Sc3Cu2AuSi3 in Amm2 / DFT (LDA) (remark: doubtful: it includes the strain energy of another functional's geometry) / energy of mixing from ScCuSi and ScAuSi in the P31m structure: -5.413 meV/atom